Task: estimate the the RPA on a reaction (on r2SCAN's orbitals) result for KNaSe3 (space group Cmc21).
Answer: RPA reaction energy for release of solid Se -0.14 eV per Se atom

Q: What does the RPA on a reaction (on r2SCAN's orbitals) give for Zn₅TeSe₄ (space group #119)?
A: The RPA reaction energy for release of solid Se is 1.77 eV per Se atom.